| Formula | Space group | Theory | N(E) within ~0.4 eV of EF [states/eV per atom] |
|---|---|---|---|
| Sn2CdO3 | P4/nmm | rev-vdW-DF2 | 0.190 |